| formula | space group | case | functional | remark | result |
|---|---|---|---|---|---|
| tetragonal strontium magnesium tungstate (001) surface | - | a half layer of Sr2O2 termination above MgWO4, from the bulk band edges | r2SCAN | - | conduction band minimum below the vacuum level 0.74 eV |
| CrRhAs (10-10) surface | P-62m, no. 189 | Cr termination above As | r2SCAN | - | E_vac − E_F 4.29 eV |
| MgZnS2 (11-20) surface | P3m1, no. 156 | MgZnS2 termination above MgZnS2, from the bulk band edges | HSE06 | - | ionization energy 6.87 eV |
| (BaxSr1−x)2SiO4 (x = 0.125) | Pnma, no. 62 | random alloy | HSE06 | The cell didn't keep the structure that is given, since the atoms of one kind of site moved 0.35 Å together, so its values are those of a distorted form | calculated band gap E_g 6.32 eV |
| CsLuCdTe3 (021) surface | Cmcm, no. 63 | a half layer of Lu termination above Te, from the bulk band edges | r2SCAN+rVV10 | - | conduction band minimum below the vacuum level 2.28 eV |
| L12 MnNi3 | Pm-3m | (110) surface, ending in MnNi over 2 Ni | r2SCAN | - | E_vac − E_F 4.06 eV |
| VRhZn (001) surface | P4/nmm, no. 129 | Zn termination above Rh | r2SCAN | - | E_vac − E_F 3.21 eV |
| Y10In3Sn3 (10-11) surface | P-62m, no. 189 | a half layer of YIn termination above Y | r2SCAN | - | mean of the two principal surface stresses (tension positive) 0.3 N/m |
| ZnxMg1−xGeAs2 (x = 0.875) | I-42d, no. 122 | random alloy | HSE06 | - | calculated band gap E_g 1.05 eV |
| tricalcium tungstate (001) surface | P21/c, no. 14 | O termination above O and CaW, from the bulk band edges | HSE06 | - | conduction band minimum below the vacuum level 2.32 eV |
| zincblende cadmium(II) telluride | - | tellurium vacancy paired with arsenic substituting for tellurium | r2SCAN | the host may rearrange around As_Te–v_Te(-1) | (+/-) transition level above the valence band 0.99 eV |
| CdZnSe2 | R3m | Zn vacancy | r2SCAN+rVV10 with HSE06 band edges | - | unpaired-electron count n_unp at a net charge of -1 1; unpaired-electron count n_unp at a net charge of -2 0.00 |
| TaNiB2 (100) surface | Pnma, no. 62 | 2 Ni termination above Ta and, on the other side, Ta termination above B | r2SCAN | - | mean specific surface energy 3.21 J/m²; mean surface stress (f_xx + f_yy)/2 (tension positive) 3.2 N/m |
| Sr2PtIn2 (001) surface | C2/m, no. 12 | In termination above Sr | r2SCAN | - | mean of the two principal surface stresses (tension positive) 0.2 N/m |
| Mg2CdZn2Te5 | I-4m2, no. 119 | aluminum substituting for zinc | HSE06 | further charges may be stable | (+/-) transition level above the valence band 2.28 eV; (+/-) transition level below the conduction band 0.04 eV |
| cubic BAs | F-43m | As on B's site next to As on B's site | r2SCAN | - | (3+/2+) triple donor level above the valence band 0.04 eV; (2+/+) double donor level above the valence band 0.42 eV; (+/0) donor level above the valence band 0.71 eV |
| RuSb | Pnma | neutral Sb vacancy, Sb-rich | r2SCAN | ends as Ru on Sb's site beside a vacancy of Ru | E_f (unrelaxed) 4.33 eV |
| calcium hydroxide chloride | P63mc, no. 186 | nitrogen substituting for oxygen | r2SCAN with HSE06 band edges | - | (0/-) acceptor level above the valence band 3.54 eV; (0/-) acceptor level below the conduction band 3.35 eV |
| alpha-quartz silicon(IV) oxide | - | copper interstitial paired with carbon substituting for silicon | HSE06 | C_Si–Cu_i can rearrange into a lower defect | total spin moment for q = +2 1 Bohr magnetons; total spin moment for q = +1 0 Bohr magnetons; total spin moment for q = 0 1 Bohr magnetons |
| Ge | - | As migration by the interstitial mechanism, diamond-cubic, charge +1 | HSE06 | - | E_m (3D) 0.19 eV |
| Sr3ZnPtO6 | R-3c, no. 167 | platinum vacancy | r2SCAN with HSE06 band edges | further charges may be stable | zero-phonon line (ZPL) for electron capture at q = -3 2.69 eV; lattice relaxation energy for electron capture by the -3 charge state 0.89 eV; ⟨ħω⟩ (e⁻ capture, initial q = -3) 68 meV; lower bound on the HR factor for electron capture at charge -3 13.1; classical nonradiative multiphonon (NMP) barrier for electron capture in charge state -3 0.91 eV; peak emission energy E_em for electron capture at charge -3 (if radiative) 1.80 eV |
| Bi2W2O9 | Pbcn, no. 60 | tin substituting for bismuth | HSE06 | - | (+/-) transition level above the valence band 2.35 eV; (+/-) transition level below the conduction band 1.22 eV |
| SnGe7 | P-43m, no. 215 | Ge and Sn on each other's sites, charge: 0 | r2SCAN | - | close anti-site pair energy -0.20 eV |
| zircon-type hafnium(IV) silicate | - | boron substituting for silicon | HSE06 | - | (+/0) donor level above the valence band 0.65 eV; (+/0) donor level below the conduction band 6.59 eV; (0/-) acceptor level above the valence band 1.15 eV; (0/-) acceptor level below the conduction band 6.09 eV |